Q: What does PBEsol give for PbCdTe2 (P4/mmm)?
A: The mass density is 7.882 g/cc and the average nearest-neighbor distance ⟨dNN⟩ is 3.111 angstrom.